Computed values

- C on Si's site near the interface of SiO2 on 4H-SiC(1-100), 5.8 Å into the amorphous SiO2 from interface 1, at a site bonded to 4 O: HSE06 (remark: one site in one model; one charge is only metastable; includes a wider rearrangement of the stack; not converged with the cell's size; its depth differs with its charge; this method missed its lab check) transition level above valence band of 4H-SiC (0/-1) 4.12 eV, transition level below conduction band of 4H-SiC (0/-1) -0.98 eV, transition level above valence band of amorphous SiO2 (0/-1) 6.42 eV, transition level below conduction band of amorphous SiO2 (0/-1) 1.05 eV
- H-decorated O vacancy near the interface of Al2O3 with 4H-SiC(0001), depth 0.8 Å from interface 1 into amorphous Al2O3, 4H-SiC Si face (0001): TASK (remark: one site in one model; a metastable level in HSE06; includes a wider rearrangement of the stack; the same calculation in HSE06 missed its lab check) transition level above valence band of 4H-SiC (0/-1) 2.54 eV